## a-InGaZnO4 model prepared by cooling at 3 K/ps, O atom (bonded to 1 In, 1 Ga and 2 Zn; 2.74 Å from the defect) at an O vacancy holding one H (charge +1; as H on metal; the missing O was bonded to 2 Ga and 1 Zn; nearest metals Ga at 1.8 Å, Ga at 2.0 Å, Zn at 2.7 Å, Zn at 2.9 Å and Zn at 3.2 Å)
HSE06 on r²SCAN geometries results
remark: such values missed their lab check; a learned potential made the glass; the sign means little, as η is near 1
electric quadrupole coupling constant C_Q of the O-17 nucleus: 2.58 MHz

## alpha-quartz SiO2 (P3221), Sn on Si's site, charge -1, spin 1/2, about C1 symmetry, nucleus: O with 1 Si at 1.59 Å and 1 Sn at 2.03 Å, 2.03 Å from the atom with the most spin
DD-PBE0 on HSE06 geometries results
remark: a lower, rearranged state exists
a_iso(¹⁷O): -130 MHz
anisotropic part b of the ¹⁷O hyperfine interaction (A∥ = a_iso + 2b): -28.8 MHz
¹⁷O quadrupole coupling constant: 3.62 MHz
spin-up minus spin-down electron count in the atom's Voronoi cell: 0.176 electrons